Computed values

When a Ga atom (bonded to 5 O; 3.93 Å from the defect) at an O vacancy holding one H (charge +1; as H on metal; the missing O was bonded to 1 In and 2 Ga; nearest metals Ga at 1.7 Å, In at 2.2 Å, Ga at 2.8 Å, Ga at 3.0 Å and Ga at 3.3 Å) in amorphous In-Ga oxide (In:Ga = 1:5) is calculated with HSE06 on r²SCAN geometries (remark: such values missed their lab check; a learned potential made the glass; includes a lasting rearrangement of the glass), the ⁷¹Ga NMR quadrupolar coupling parameter C_Q is 17.4 MHz.
When a Ga atom (with a share of the trapped electrons; neighbours O at 1.84, 1.91 and 2.00 Å; nearest metal Ga at 2.52 Å; 1.21 Å from the defect) at an O vacancy (charge 0; the missing O was bonded to 2 Ga and 1 Zn; nearest metals Ga at 1.2 Å, Ga at 1.6 Å, Zn at 2.5 Å, Ga at 3.1 Å and Ga at 3.3 Å) in amorphous gallium zinc oxide with an atomic Ga:Zn ratio of 5:1 is calculated with DFT-r2SCAN (remark: such values missed their lab check; a learned potential made the glass; the sign means little, as η is near 1), the ⁷¹Ga NMR quadrupolar coupling parameter C_Q is 25.5 MHz and the electric field gradient asymmetry parameter is 0.89.